(0001) face of GaN with three quarters of its outermost gallium atoms bound to OH and the remainder to H2O, F atom (in F6Mo; bonded to Mo; accepting an H bond from O; one of 4 alike) of reacted MoF6 (turned into F6MoO (with O from the slab, on Ga)), coverage 0.95 per nm² by PBEsol ΔSCF on r2SCAN+rVV10 geometries (remark: its lab check passed, but had no case like this; the slab has an unscreened polarization field; the surface is metastable, as it has a lower form; the slab's own field lowers the top's lines by roughly 0.2 eV against the substrate's; other products may be lower) → binding energy Eb of the fluorine 1s level with respect to the vacuum level of the surface without adsorbates (calibrated to one measured line) 689.82 eV
θ-alumina (space group #12), hafnium–magnesium defect pair (HfAl–MgAl), charge -1, spin 1/2, on the Al site with 6 O at a mean 1.93 Å and the Al site with 6 O at a mean 1.93 Å, about C1 symmetry, nucleus: Mg with 6 O at 1.97 to 2.19 Å, part of the defect, 3.15 Å from the atom with the most spin by DD-PBE0 on HSE06 geometries (remark: the isotropic part lacks core polarization) → isotropic HFCC of magnesium-25 0.08 MHz, b(²⁵Mg) = (A∥ − a)/2 -0.08 MHz
dissociation of adsorbed Si2Cl6 into 2 SiCl3* on Ni/Si-terminated NiSi(111) precovered with 1.7 CH2CHCH2 nm⁻², 1.16 nm² cell by rev-vdW-DF2 (remark: this method missed its lab check on clean surfaces' barriers; the layer rearranges into a higher form than its reference, and a lower one may exist; DFT didn't follow the whole path) → barrier height from the adsorbed reactant to the transition state 1.15 eV, saddle-point energy with respect to the gaseous reactant 0.52 eV
monoclinic HfO2 (space group P21/c), C on O's site next to Y on Hf's site, charge 0, spin 1/2, on the O site with 3 Hf at a mean 2.08 Å, about C1 symmetry, nucleus: C with 1 O at 1.47 Å, 2 Hf at 2.14 to 2.23 Å and 1 Y at 2.83 Å, part of the defect and with the most spin by r2SCAN on HSE06 geometries → integrated spin magnetization in the atom's Voronoi volume 0.717 electrons